Simulation summary

Within PBEsol, Ga2MnO8Sb (space group Cmmm) (at 20 GPa) is found to have a DOS within ~0.4 eV of E_F of 0.207 states/eV per atom, a spin polarization around the Fermi energy of 81.89 % and a highest spin moment of any atom of 1.824 μB.

Hg2STe4Zn3 (space group R3m) was studied in PET-OMat-S (machine-learned potential), where its softest optical mode frequency at q = 0 (negative if unstable) equals 18.64 cm^-1.

UIr2Ge2 (space group I4/mmm) (+3% biaxial strain in the (001) plane) was studied in PBEsol+SOC (remark: not the ground state; doubtful), where its DOS within ~0.2 eV of E_F equals 1.479 states/eV per atom, its highest spin moment of any atom equals 1.505 μB and its maximum absolute m_orb over all atomic sites equals 2.573 μB.

hcp cobalt metal (space group P63/mmc) (spins up-down-up-down) was studied in r2SCAN (remark: doubtful), where its E − E(parallel-spin start) equals 312.8 meV per Co atom.

NaLi3O4 (space group P-1) (P-1 order with 56% unlike pairs) was studied in SevenNet-0+D3(BJ) (machine-learned potential), where its G_VRH equals 21.37 GPa, its E_VRH equals 56.70 GPa, its frequency of the highest optical mode at Γ in the computed cell equals 943.1 cm^-1, its Poisson's ratio (Hill) equals 0.327, its polycrystalline longitudinal sound velocity equals 6.130 km/s and its shear sound speed (polycrystalline) equals 3.111 km/s.

Ta2Nb3Au (space group Cmmm) was studied in optB88-vdW, where its DOS within ~0.2 eV of E_F equals 0.980 states/eV per atom.

Within PBEsol, Fe3CoPtNi7 (space group Pmm2) is found to have a net spin moment of 1.25 μB/atom.

Ba3La3LuO9 (space group R3) was studied in SCAN+rVV10, where its conduction-band effective mass equals 0.54 mₑ.